Cl2 Cs1 (space group No. 139), neutral H interstitial (H_i), simulation box of 30 atoms | r2SCAN+D4 | cell spin magnetic moment 1 μ_B | largest on-site spin moment 0.891 μ_B
Sc2GaAlN4 (space group I-4), neutral Al vacancy, 32-atom cell | r2SCAN+D3(BJ) | cell spin magnetic moment 1 μ_B | largest on-site spin moment 0.196 μ_B
ScCrO3 (space group Pnma), neutral Sc vacancy, 40-atom cell | r2SCAN (remark: not the ground state) | cell spin magnetic moment 21 μ_B | largest on-site spin moment 2.312 μ_B
CaCu2O4 (space group Pmna), Hg substituting for Cu, 1 in 8 | r2SCAN+D4 | cell spin magnetic moment 1 μ_B | largest on-site spin moment 0.201 μ_B
ordered In0.75Ga0.25Se (space group No. 160), Br incorporated on the Se sublattice (Br_Se) (site 3 of 4), substitution level 1/16 | rVV10 (remark: doubtful) | cell spin magnetic moment 0.407 μ_B | largest on-site spin moment 0.043 μ_B
calcite-type iron borate, neutral O self-interstitial (O_i), simulation box of 40 atoms | mTASK | cell spin magnetic moment 0.000 μ_B | largest on-site spin moment 4.318 μ_B
Ti5Co3 (space group P4/mmm), W substituting for Ti (site 1 of 3), 1 in 20 | r2SCAN (remark: doubtful) | cell spin magnetic moment 10.19 μ_B
Al1 Ga1 S4 Sr1 (space group No. 125), Sn incorporated on the Al sublattice (Sn_Al), substitution level 1/4 | TM | cell spin magnetic moment 0.998 μ_B | largest on-site spin moment 0.197 μ_B
defect antifluorite Li6CoO4, As incorporated on the O sublattice (As_O), substitution level 1/16 | AM05+U | cell spin magnetic moment 13 μ_B | largest on-site spin moment 2.658 μ_B
Ce1 Ir1 O6 Sr2 (space group No. 14), neutral Ce vacancy defect (Vac_Ce), simulation box of 40 atoms | HSE12s | cell spin magnetic moment 8 μ_B | largest on-site spin moment 1.296 μ_B
Al1 Cl1 S1 (space group No. 11), neutral antisite S on the Cl sublattice (S_Cl), simulation box of 48 atoms | rVV10 | cell spin magnetic moment 1 μ_B | largest on-site spin moment 0.533 μ_B
alumina (space group No. 6), Sn incorporated on the Al sublattice (Sn_Al) (site 6 of 6), substitution level 1/12 | TASK | cell spin magnetic moment 0.998 μ_B | largest on-site spin moment 0.418 μ_B